Simulation summary

According to transition-state theory on ωB97M-V//r2SCAN+rVV10, the etch step (*Si)2(*SiH)SiH + HF(g) → (*Si)2(*SiH)SiF + H2(g) (HF replacing H) on H-terminated Si(100)-(2×1), one H per dimer atom (surface area of 1.18 nm² per cell) (remark: r2SCAN+rVV10 missed its lab check on barriers) has a log10 of the rate of crossing the barrier in s⁻¹ (from the gas at 1 Torr, per free site, 25 °C) of -17.7, a log10 of the rate of crossing the barrier in s⁻¹ (from the gas at 1 Torr, per free site, 250 °C) of -8.7, a log10 of the rate of crossing the barrier in s⁻¹ (from the gas at 1 Torr, per free site, 600 °C) of -3.8, a log10 of the rate constant of crossing the barrier in s⁻¹ (from the adsorbed state, 25 °C) of -11.8 and a log10 of the rate constant of crossing the barrier in s⁻¹ (from the adsorbed state, 250 °C) of -1.5.
According to transition-state theory on r2SCAN+rVV10, the reaction SiH2Cl2(g) → SiHCl2* + H* (dissociative adsorption) at two neighbouring top atoms (bare C and bare C) on otherwise H-terminated 4H-SiC(0001̄) (A = 0.98 nm² per surface cell) (remark: this method missed its lab check on barriers; a spin crossing wasn't calculated) has a log10 of the rate of crossing the barrier in s⁻¹ (from the gas at 1 Torr, per free site, 1100 °C) of 3.5, a log10 of the rate of crossing the barrier in s⁻¹ (from the gas at 1 Torr, per free site, 1350 °C) of 3.5, a log10 of the rate of crossing the barrier in s⁻¹ (from the gas at 1 Torr, per free site, 1600 °C) of 3.5 and a log10 of the rate constant of crossing the barrier in s⁻¹ (from the adsorbed state, 1100 °C) of 12.5.
According to transition-state theory on HSE06-D3(BJ)//r2SCAN+rVV10, the etch step (*O)3SiF + HF(g) → (*O)2SiF2 + *OH (HF breaking the Si-O back bond, with a neighbouring group of the surface as the proton's relay) on OH-terminated α-cristobalite SiO₂(101) (4.9 single silanols/nm²) (surface area of 1.63 nm² per cell) (remark: r2SCAN+rVV10 missed its lab check on barriers) has a log10 of the rate of crossing the barrier in s⁻¹ (from the gas at 1 Torr, per free site, 25 °C) of -21.8, a log10 of the rate of crossing the barrier in s⁻¹ (from the gas at 1 Torr, per free site, 250 °C) of -11.9, a log10 of the rate of crossing the barrier in s⁻¹ (from the gas at 1 Torr, per free site, 600 °C) of -6.5, a log10 of the rate constant of crossing the barrier in s⁻¹ (from the adsorbed state, 25 °C) of -21.3, a log10 of the rate constant of crossing the barrier in s⁻¹ (from the adsorbed state, 250 °C) of -7.2 and a log10 of the rate constant of crossing the barrier in s⁻¹ (from the adsorbed state, 600 °C) of 0.3.
According to transition-state theory on rev-vdW-DF2//r2SCAN+rVV10, the reaction Si2H6(g) → SiH3* + SiH3* (dissociative adsorption; SiH3 goes to the P atom and SiH3 to the In atom) at the two atoms of one dimer (bare In and bare P) on clean mixed-dimer InP(001)-(2×4) surface (A = 2.77 nm² per surface cell) (remark: r2SCAN+rVV10 missed its lab check on barriers) has a log10 of the rate of crossing the barrier in s⁻¹ (from the gas at 1 Torr, per free site, 400 °C) of -3.5, a log10 of the rate of crossing the barrier in s⁻¹ (from the gas at 1 Torr, per free site, 550 °C) of -2.5, a log10 of the rate of crossing the barrier in s⁻¹ (from the gas at 1 Torr, per free site, 700 °C) of -1.7, a log10 of the rate constant of crossing the barrier in s⁻¹ (from the adsorbed state, 400 °C) of 5.3 and a log10 of the rate constant of crossing the barrier in s⁻¹ (from the adsorbed state, 550 °C) of 6.5.
At the transition-state theory on r2SCAN+rVV10 level, the etch step (*Ge)2(*GeH)GeH + H2O(g) → (*Ge)2GeH(OH) + *GeH2 (H2O breaking the Ge-Ge dimer bond) on Ge(100)-(2×1), with one H on each dimer atom (1.28 nm² cell) (remark: this method missed its lab check on barriers) shows a log10 of the rate of crossing the barrier in s⁻¹ (from the gas at 1 Torr, per free site, 25 °C) of -16.2, a log10 of the rate of crossing the barrier in s⁻¹ (from the gas at 1 Torr, per free site, 250 °C) of -7.8, a log10 of the rate of crossing the barrier in s⁻¹ (from the gas at 1 Torr, per free site, 600 °C) of -3.3, a log10 of the rate constant of crossing the barrier in s⁻¹ (from the adsorbed state, 25 °C) of -9.7 and a log10 of the rate constant of crossing the barrier in s⁻¹ (from the adsorbed state, 250 °C) of -0.4.
At the transition-state theory on rev-vdW-DF2//r2SCAN+rVV10 level, the etch step SF6(g) → F (on 2 Cu) + F (on 3 Cu) + SF4 (on 1 Cu), where the SF4 is held only through its F, with no bond from its S to the surface (SF6 breaking its S-F bond) on clean Cu(111) surface (surface area of 0.88 nm² per cell) (remark: not checked against measurements; a structure isn't fully relaxed) shows a log10 of the rate of crossing the barrier in s⁻¹ (from the gas at 1 Torr, per free site, 25 °C) of 3.1, a log10 of the rate of crossing the barrier in s⁻¹ (from the gas at 1 Torr, per free site, 250 °C) of 3.6, a log10 of the rate of crossing the barrier in s⁻¹ (from the gas at 1 Torr, per free site, 600 °C) of 4.2 and a log10 of the rate constant of crossing the barrier in s⁻¹ (from the adsorbed state, 25 °C) of 11.1.
At the transition-state theory on r2SCAN+rVV10 level, the etch step HF(g) → F (on 1 Ga) + H (on 1 As) (HF splitting its H-F bond, starting over Ga and As) on clean GaAs(110) surface (simulation cell of 1.35 nm²) (remark: not checked against measurements) shows a log10 of the rate of crossing the barrier in s⁻¹ (from the gas at 1 Torr, per free site, 600 °C) of 4.7, a log10 of the rate constant of crossing the barrier in s⁻¹ (from the adsorbed state, 25 °C) of 8.8, a log10 of the rate constant of crossing the barrier in s⁻¹ (from the adsorbed state, 250 °C) of 10.3 and a log10 of the rate constant of crossing the barrier in s⁻¹ (from the adsorbed state, 600 °C) of 11.1.
At the transition-state theory on r2SCAN+rVV10 level, the ligand transfer F* + SiHCl(CH3)2 → Cl* + SiHF(CH3)2, which hands Cl to a top Hf atom (originally bonded to 5 F and 3 O) on F-covered monoclinic HfO₂(1̄11), 18.3 F atoms/nm² (surface area of 1.31 nm² per cell) (remark: this method missed its lab check on barriers; a lower path may exist; the starting site has a lower form; the surface is metastable, as it has a lower form) shows a log10 of the rate of crossing the barrier in s⁻¹ (from the gas at 1 Torr, per free site, 150 °C) of -12.6, a log10 of the rate of crossing the barrier in s⁻¹ (from the gas at 1 Torr, per free site, 250 °C) of -10.1, a log10 of the rate of crossing the barrier in s⁻¹ (from the gas at 1 Torr, per free site, 350 °C) of -8.4, a log10 of the rate constant of crossing the barrier in s⁻¹ (from the adsorbed state, 150 °C) of -7.3, a log10 of the rate constant of crossing the barrier in s⁻¹ (from the adsorbed state, 250 °C) of -3.5 and a log10 of the rate constant of crossing the barrier in s⁻¹ (from the adsorbed state, 350 °C) of -0.9.
According to transition-state theory on RPBE//r2SCAN+rVV10, the reaction H2(g) + CH3* → H* + CH4(g) (exchange with a surface group; the molecule's H atom bonds to the surface group's C atom, and the rest of the molecule stays on the surface) at a surface Ga atom on otherwise clean GaN(11-20) (a neighbouring N bears H, 1.14 nm² cell) (remark: not checked against measurements) has a log10 of the rate of crossing the barrier in s⁻¹ (from the gas at 1 Torr, per free site, 700 °C) of -4.2, a log10 of the rate of crossing the barrier in s⁻¹ (from the gas at 1 Torr, per free site, 900 °C) of -3.0 and a log10 of the rate of crossing the barrier in s⁻¹ (from the gas at 1 Torr, per free site, 1100 °C) of -2.0.
At the transition-state theory on HSE06-D3(BJ)//r2SCAN+rVV10 level, the reaction SiH3CH3(g) → SiH2CH3* + H* (dissociative adsorption) at the two atoms of one dimer (bare Si and bare Si) on clean Si₀.₅Ge₀.₅(001)-(2×1) at the in-plane lattice constant of Si (−2.0% strain) (A = 2.36 nm² per surface cell) (remark: r2SCAN+rVV10 missed its lab check on barriers; one random arrangement of the alloy) shows a log10 of the rate of crossing the barrier in s⁻¹ (from the gas at 1 Torr, per free site, 400 °C) of 3.3, a log10 of the rate of crossing the barrier in s⁻¹ (from the gas at 1 Torr, per free site, 600 °C) of 3.0, a log10 of the rate of crossing the barrier in s⁻¹ (from the gas at 1 Torr, per free site, 800 °C) of 2.9, a log10 of the rate of crossing the barrier in s⁻¹ (from the gas at 1 Torr, per free site, 1000 °C) of 2.8, a log10 of the rate constant of crossing the barrier in s⁻¹ (from the adsorbed state, 400 °C) of 9.5 and a log10 of the rate constant of crossing the barrier in s⁻¹ (from the adsorbed state, 600 °C) of 10.1.
At the transition-state theory on HSE06-D3(BJ)//r2SCAN+rVV10 with a ωB97M-V cluster correction level, the reaction N-H* + SiH2Cl2 → N-SiHCl2* + H2 (first ligand exchange) on β-Si₃N₄(0001) slab with 6.0 NH₂ and 6.0 NH surface sites per nm² (in-plane supercell area of 1.50 nm²) (remark: r2SCAN+rVV10 missed its lab check on barriers; other bonds change too) shows a log10 of the rate of crossing the barrier in s⁻¹ (from the gas at 1 Torr, per free site, 100 °C) of -9.4, a log10 of the rate of crossing the barrier in s⁻¹ (from the gas at 1 Torr, per free site, 200 °C) of -7.3, a log10 of the rate of crossing the barrier in s⁻¹ (from the gas at 1 Torr, per free site, 300 °C) of -6.0, a log10 of the rate of crossing the barrier in s⁻¹ (from the gas at 1 Torr, per free site, 400 °C) of -5.0, a log10 of the rate constant of crossing the barrier in s⁻¹ (from the adsorbed state, 100 °C) of -5.6 and a log10 of the rate constant of crossing the barrier in s⁻¹ (from the adsorbed state, 200 °C) of -1.9.
According to transition-state theory on ωB97M-V//r2SCAN+rVV10, the ligand transfer F* + B(CH3)3 → CH3* + BF(CH3)2, which hands CH3 to a top Hf atom (originally bonded to 6 F) on (100) HfF₄ (surface area of 1.52 nm² per cell) (remark: r2SCAN+rVV10 missed its lab check on barriers; the products lie above the transition state) has a log10 of the rate of crossing the barrier in s⁻¹ (from the gas at 1 Torr, per free site, 150 °C) of -2.0, a log10 of the rate of crossing the barrier in s⁻¹ (from the gas at 1 Torr, per free site, 250 °C) of -1.8, a log10 of the rate of crossing the barrier in s⁻¹ (from the gas at 1 Torr, per free site, 350 °C) of -1.6, a log10 of the rate constant of crossing the barrier in s⁻¹ (from the adsorbed state, 150 °C) of 5.6, a log10 of the rate constant of crossing the barrier in s⁻¹ (from the adsorbed state, 250 °C) of 6.6 and a log10 of the rate constant of crossing the barrier in s⁻¹ (from the adsorbed state, 350 °C) of 7.3.